rev-vdW-DF2//r2SCAN+rVV10 run on HCl/hydroxylated β-Ga2O3(010) (HCl coverage 4.4 nm⁻², initial terminal OH 5.8 nm⁻², initial bridging OH 5.8 nm⁻²), reaction HCl(g) → HCl(surface, split or whole), 1.37 nm² supercell (remark: not checked against measurements) finished: average reaction energy from zero to this coverage = -1.09 eV, average reaction energy from 2.9 per nm² to this coverage = -0.75 eV
DFT-r2SCAN run on cubic Al [Fm-3m], suspended (111)-oriented film, 5.07 nm in thickness,, 22 monolayers finished: electronic density of states at the Fermi energy, N(E_F) = 0.363 states/(eV atom)
HSE06 ΔSCF on r2SCAN+rVV10 geometries run on OH-terminated amorphous Al2O3 (7.2 OH nm⁻²), O atom (bonded to C, and to Al of the surface) of intact adsorbed HCHO, adsorbate coverage of 0.90 per nm² (remark: not checked against measurements; one small patch, and a learned potential made the glass; the surface is metastable, as it has a lower form; at best metastable, as a reacted form is lower; less sure, as electrons probably drifted into a level that the hole pulls down) finished: O 1s core-level shift (CLS) from the line of O bound to C in gas-phase HCHO = -0.07 eV
HISS run on a Si dangling bond (backed by three O) near the interface of SiO2 on the polar faces of 4H-SiC, 4.6 Å into the amorphous SiO2 from interface 1, the Si face, (0001), of 4H-SiC against SiO2, total charge +1, reaction: Si-H + H on an anion → bare Si + H2 (remark: one path at one site in one model; the bonds that change differ from those named; the same calculation in HSE06 missed its lab check) finished: E_a,fwd = 1.28 eV, barrier height for the reverse reaction = 0.81 eV, reaction energy = 0.47 eV
DFT (LDA) run on cation-deficient wurtzite Al0.75Sc0.25N with 2.08% of cation sites vacant to compensate Zr on 6.25% of cation sites, (0001)-oriented film at -2% biaxial strain, single Al32Sc12Zr3N48 special quasirandom structure (remark: not checked against measurements) finished: cell length a = 3.195 angstrom, c-axis lattice constant = 4.981 angstrom
HSE06 ΔSCF on r2SCAN+rVV10 geometries run on α-cristobalite SiO2(101) with 4.9 single silanols per nm², N atom (in C16H42N4Zr; bonded to H, 2 C and Zr) of reacted Zr(NEt2)4 (turned into C16H42N4Zr (with H2 from the slab, on O)), coverage 0.61 per nm² (remark: its lab check passed, but had no case like this; other products may be lower) finished: N 1s core-level binding energy (CLBE, from the surface's pre-adsorption vacuum level, aligned to one measured peak) = 405.75 eV
harmonic transition-state theory on rev-vdW-DF2 run on reaction cyclo[C(CH3)CH2CH2CHCH]* → MeCpH* + H* on Si-terminated PtSi(011) (axes b < a < c), MeCpH: 1-methylcyclopentadiene (remark: this method missed its lab check on barriers) finished: log₁₀ of the forward rate constant k_f (s⁻¹) at 200 °C = 4.6, log₁₀ of the forward rate constant k_f (s⁻¹) at 300 °C = 6.3, log₁₀ of the forward rate constant k_f (s⁻¹) at 400 °C = 7.4, lg(k_rev/s⁻¹) at 300 °C, site-normalised, unit coverages = 2.0
rev-vdW-DF2 run on adlayer of TiCp on Si-terminated TiSi(210) (axes b < c < a), supercell area of 1.95 nm² (remark: not checked against measurements) finished: integral formation energy per adsorbate at 0.5 nm⁻², Ti(s)/CH4(g)/H2(g) references = 4.21 eV, integral formation energy per adsorbate at 1.0 nm⁻², Ti(s)/CH4(g)/H2(g) references = 4.14 eV, integral formation energy per adsorbate at 1.5 nm⁻², Ti(s)/CH4(g)/H2(g) references = 4.16 eV, integral formation energy per adsorbate at 2.1 nm⁻², Ti(s)/CH4(g)/H2(g) references = 4.16 eV, integral formation energy per adsorbate at 2.6 nm⁻², Ti(s)/CH4(g)/H2(g) references = 4.16 eV, integral formation energy per adsorbate at 3.1 nm⁻², Ti(s)/CH4(g)/H2(g) references = 4.16 eV
r2SCAN+rVV10 run on one Fe atom on defect-free freestanding single-layer 1T-PtSe2, adsorption site, 48-atom periodic sheet (remark: the spin state depends on the k-mesh) finished: HOMO energy relative to the vacuum level on the atom's side = -4.63 eV, E_LUMO − E_vac (atom side) = -4.37 eV
LAK on r2SCAN geometries run on amorphous In-Ga-Zn-O (In:Ga:Zn = 4:2:3), In atom (bonded to 6 O; 3.64 Å from the defect) at interstitial H (charge -1; as H on metal; nearest metals In at 1.8 Å, In at 2.0 Å, Ga at 2.8 Å, Zn at 3.3 Å and Zn at 3.4 Å) (remark: such values missed their lab check, which had only other elements; a learned potential made the glass; usually not the lowest form at this charge; includes a lasting rearrangement of the glass; the sign means little, as η is near 1) finished: QCC C_Q for In-115 = 131 MHz
harmonic transition-state theory on optB88-vdW//rev-vdW-DF2 run on CH3CCHCCH2* → CH2CCHCCH2* + H* on the Al-terminated RuAl(100) surface (remark: the same calculation in rev-vdW-DF2 missed its lab check on barriers) finished: log₁₀ of the forward rate constant k_f (s⁻¹) at 200 °C = -1.0, log₁₀ of the forward rate constant k_f (s⁻¹) at 300 °C = 1.3, log₁₀ of the forward rate constant k_f (s⁻¹) at 400 °C = 2.9, lg(k_rev/s⁻¹) at 300 °C, site-normalised, unit coverages = 5.6
DFT-r2SCAN run on Cl at the Σ7 (111) twist grain boundary in fcc Cu, one solute atom per 1.16 nm² (remark: not checked against measurements) finished: solute segregation energy at the fracture surface, lowest-energy site of both surfaces, relative to a substitutional site in bulk Cu (negative means attraction to the surface) = -3.82 eV